HSE06-D3(BJ)//r2SCAN+rVV10 run on amorphous SiO2 with 4.1 F per nm², etch step (*O)2SiF2 + Cl2(g) → (*O)SiClF2 + *OCl (Cl2 breaking the Si-O back bond), at a site where one Si atom starts bonded to F at 1.56, F at 1.58, O at 1.60, O at 1.61 Å, 1.45 nm² cell (remark: not checked against measurements; one patch of a glass that a learned potential made; one site of one small amorphous model; the surface is metastable, as it has a lower form) finished: adsorption energy of the unreacted molecule (negative = exothermic) = -0.39 eV, ΔE from the separated reactants to the product = 1.33 eV, reaction energy from the separated reactants to the product, at the best site found = 1.25 eV
r2SCAN+rVV10 run on β-Si3N4(0001) with OH at 6.0 × 10¹⁴ cm⁻² and NH at 6.0 × 10¹⁴ cm⁻², reaction O-H* + WF6 → O-WF5* + HF (first ligand exchange), 1.50 nm² supercell (remark: not checked against measurements; includes a rearrangement of the surface; other bonds change too) finished: energy of adsorption of the unreacted species (exothermic taken as negative) = -0.69 eV
HSE06-D3(BJ)//r2SCAN+rVV10 run on H-passivated Ge(100)-(2×1), each dimer atom bonded to one H, reaction Ge-H* + SiH2Cl2 → Ge-Cl* + SiH3Cl (ligand's swap with surface hydrogen), 1.28 nm² surface cell (remark: not checked against measurements) finished: precursor-state adsorption energy before reaction (negative = bound) = -0.44 eV, overall reaction energy, from separated reactants to separated products = 0.11 eV, pre-desorption reaction energy, from separated reactants to adsorbed products = -0.27 eV, product desorption energy = 0.38 eV
HSE06-D3(BJ)//r2SCAN+rVV10 run on Cl-terminated Si0.5Ge0.5(100)-(2×1) surface with one Cl per dimer atom, etch step Cl(g) → Cl (on its neighbour Si), with the surface's Ge-Si parted (the first reaction of Cl• near the Ge-Si dimer bond of (*Si)2(*SiCl)GeCl), near the site: one Si atom starts bonded to Cl at 2.04, Ge at 2.38, Ge at 2.39, Ge at 2.46 Å, 1.22 nm² cell (remark: not checked against measurements; one random arrangement of the alloy; without the halogen atom's spin-orbit coupling) finished: adsorption energy of the unreacted molecule (negative = exothermic) = -0.20 eV
r2SCAN+rVV10 run on hydrogen-passivated Si(100)-2×1 surface with one H bonded to each dimer Si atom, reaction Si-H* + SiH2(NHtBu)2 → Si-NHtBu* + SiH3(NHtBu) (ligand's swap with surface hydrogen), 1.18 nm² supercell (remark: not checked against measurements) finished: energy of adsorption of the unreacted species (exothermic taken as negative) = -0.57 eV, energy of the separated products relative to the separated reactants = 0.07 eV, pre-desorption reaction energy E_rxn (vs. separated reactants) = -0.34 eV, gaseous product desorption energy = 0.41 eV